Computed values

one-shot HSE06 on r²SCAN+rVV10 orbitals and geometries predicts that a vacuum-separated Hf0.5Zr0.5O2 (-111) slab containing 3 cation layers and constructed from the monoclinic structure (space group P21/c) (Hf and Zr in alternate planes, with 4 × (O replaced by 2 F) on each face per 44 Å² cell) (remark: this method missed its lab check; the k-mesh can miss a band edge) has an ionisation energy (from the bulk band edge, mean of both faces) of 10.49 eV.
DFT (r2SCAN) predicts that a substitutional Re atom in elemental silicon-I (in its lowest form at each charge) has a lowest principal value of the elastic dipole (positive if it expands the crystal) (charge 0) of 0.5 eV, a middle principal value of the elastic dipole (positive if it expands the crystal) (charge 0) of 0.5 eV and a highest principal value of the elastic dipole (positive if it expands the crystal) (charge 0) of 2.1 eV.
RPBE predicts that the Re–vacancy complex (Re_Ti–V_Ti) in α-titanium (in the lowest form on its migration path) (remark: a rival form or path lies close; the same calculation in PBEsol missed its lab check) has a lowest principal value of the elastic dipole (positive if it expands the crystal) of -15.0 eV, a middle principal value of the elastic dipole (positive if it expands the crystal) of -10.6 eV and a highest principal value of the elastic dipole (positive if it expands the crystal) of 2.3 eV.
optB86b-vdW on r²SCAN geometries gives Ru diffusion by exchange with a vacancy in Ti2AlN (space group No. 194) (on Al's site, paired with a vacancy of Al) (remark: not checked against measurements; activation energies built on it missed their lab check) a migration barrier (within the (001) plane) of 0.79 eV and a top of the highest hop in which the guest moves (above the lowest guest-vacancy pair) of 0.76 eV.
r²SCAN+rVV10//rev-vdW-DF2 predicts that Hf3Al2 (space group P42/mnm) has a formation energy of -0.38 eV per atom.
HSE06 on r²SCAN geometries predicts that S on As's site at the Ga core of the Lomer edge dislocation in GaAs (space group F-43m) (Burgers vector 1/2⟨110⟩, line along ⟨110⟩, glide plane (001), core structure: 5/7 ring, one defect per 16.0 Å of line) (remark: not checked against measurements; the crystal between the cell's cores is strongly sheared) has a most stable charge state (at the core, Fermi level 47% of the way up the gap) of 1 e and a most stable charge state (in the bulk, Fermi level 47% of the way up the gap) of 1 e.
a collision-limit estimate on PBE0-D3(BJ) predicts that the gas-phase reaction IrBr3 → IrBr2 + Br (remark: not checked against measurements; a ground state's spin is unsure; spin-orbit coupling is treated only roughly) has a log10 of an upper bound on the high-pressure rate constant in s⁻¹ (200 °C) of -7.9, a log10 of an upper bound on the high-pressure rate constant in s⁻¹ (300 °C) of -3.8 and a log10 of an upper bound on the high-pressure rate constant in s⁻¹ (400 °C) of -1.0.
ωB97M-V//ωB97X-D3(BJ) gives the gas-phase dissociative electron attachment e⁻ + MoCl3(OMe) → MoCl3⁻ + OCH3 (remark: not checked against measurements) a thermochemical threshold energy at 0 K of 0.66 eV.
DFT (r2SCAN) gives the S–O complex (S_Ge–O_i) in diamond-cubic germanium (space group No. 227) (at the measured lattice, charge 0) (remark: such values missed their lab check; one k-point can split like atoms by about 0.3 eV) an initial-state Ge 2p binding-energy shift from the perfect crystal (one atom 1.7 Å from the defect's centre) of 0.41 eV, an initial-state Ge 2p binding-energy shift from the perfect crystal (one atom 2.6 Å from the defect's centre, the lower in value of 2 sorts there) of -0.87 eV, an initial-state Ge 2p binding-energy shift from the perfect crystal (one atom 2.6 Å from the defect's centre, the higher in value of 2 sorts there) of 0.72 eV, an initial-state Ge 2p binding-energy shift from the perfect crystal (one atom 3.3 Å from the defect's centre) of 0.48 eV, an initial-state Ge 2p binding-energy shift from the perfect crystal (one atom 3.5 Å from the defect's centre) of -0.05 eV and an initial-state Ge 2p binding-energy shift from the perfect crystal (one atom 3.6 Å from the defect's centre) of -0.05 eV.
rev-vdW-DF2 predicts that Ru(CH3COCHCOCH3)2 adsorbed on the (0001) face of ruthenium (acac: acetylacetonate) has a shortest bond from adsorbate Ru to surface Ru of 2.51 Å, a shortest bond from adsorbate C to surface Ru of 2.19 Å, a shortest bond from adsorbate O to surface Ru of 2.07 Å, a longest C-C bond length within the adsorbate of 1.52 Å, a longest Ru-O bond length within the adsorbate of 2.08 Å and a longest C-O bond length within the adsorbate of 1.43 Å.
DFT (r2SCAN) gives the Ge–vacancy complex (Ge_Si–V_N) in β-trisilicon tetranitride (space group No. 176) (on the N site with 3 Si neighbours at a mean 1.74 Å, net spin 0 μB at charge -1 and 1 μB at charge -2, in a metastable form at charge -1) (remark: such barriers missed their lab check, and real ones can be far lower) a Marcus capture barrier (electron capture at charge -1) of 0.00 eV and a Marcus capture barrier (hole capture at charge -2) of 2.39 eV.
HSE06 on r²SCAN geometries gives Ta-substituted In2O3 (Ia-3, 6.25% of the In sublattice, dopant concentration 1.9×10²¹ cm⁻³) (periodic array of neutral dopants, site beside 6 O, at the undoped r2SCAN lattice, site symmetry 2, no spin-orbit coupling) (remark: this method missed its lab check; another form is close in energy, and other methods may prefer it) a theoretical change in the band gap (undoped host with as many electrons in jellium) of -0.370 eV, a rise of the absorption edge (undoped host with as many electrons in jellium) of 2.156 eV, an optical effective mass (undoped host with as many electrons in jellium) of 0.656 m_e and a unscreened plasma energy (undoped host with as many electrons in jellium) of 2.83 eV.